Calculated properties

Task: estimate the MACE-MPA-0 (machine-learned potential) result for rhombohedral ordered Si1.5Ge1.5N4 (R-3m).
Answer: B0 247 GPa

Q: What does PBEsol give for MgPb2 (P-6m2) (remark: doubtful)?
A: The electronic DOS in a window of about ±0.4 eV centered on the Fermi energy is 0.403 states/eV per atom.